Calculated properties

cleavage of the AlH2–vinyl bond upon electron attachment to the isolated molecule to give AlH2 and the C2H3⁻ anion / B2GP-PLYP-D3(BJ)//ωB97X-D3(BJ) (remark: not checked against measurements) / thermodynamic threshold energy at 0 K 3.28 eV
near-surface diffusion of O away from the bulk in Al/Co-terminated CoAl(110), 1.5 O atoms/nm², from the lowest-energy site at a depth of 2.15–4.3 Å to the lowest-energy site within 2.15 Å below the surface / r²SCAN+rVV10 on rescaled rev-vdW-DF2 geometries (remark: not checked against measurements; the slab may have a lower magnetic state) / overall energy barrier without zero-point correction 0.00 eV